Crystal, Space group, Case, Theory, Remark, Result
NpCuPO, P4/nmm, -, DFT (PBEsol), -, mean density of states in a window of roughly ±0.4 eV centred on EF 1.267 states/eV per atom; spin polarization near the Fermi level 93.39 %; largest atomic spin magnetic moment 2.688 Bohr magnetons
HfNiP2, P4/nmm, "Al atom occupying a Ni lattice site, 1 in 8", PBEsol+DMFT, -, max. long-lived d moment (PM state) 0.026 Bohr magnetons; maximum equal-time d-shell moment 0.963 Bohr magnetons
Hf3Se4Te2, C2/m, -, rVV10, without LO-TO splitting, highest optical phonon frequency at Γ 197 1/cm
Rh9La2Sr, R-3m, "neutral La monovacancy, 36-atom cell, from the pure elements", r2SCAN meta-GGA, -, defect formation enthalpy ΔHf 4.42 eV
Ni5Pd7, -, "thin (100)-oriented layer, about 11 Å thick, with Au for the outermost Ni", r2SCAN meta-GGA, -, magnetization M 0.48 μ_B/atom
AlIn7As3Sb5, P3m1, -, r2SCAN meta-GGA, -, length of lattice vector a 4.472 Å; c-axis lattice parameter 29.48 Å
BiPd4As3 (1 0 0) surface, Imm2, 9.7 Å film, BEEF-vdW, doubtful: it includes the strain energy of another functional's geometry, surface energy γ 0.70 J m-2
pentavanadium octasulfide, C2/m, "B atom occupying a S lattice site (site 2 of 3), 1 in 16", r2SCAN meta-GGA, "doubtful: the moment doesn't fit the electron count, so bands are partly filled on this k-mesh", computed occupied-unoccupied gap 0.000 eV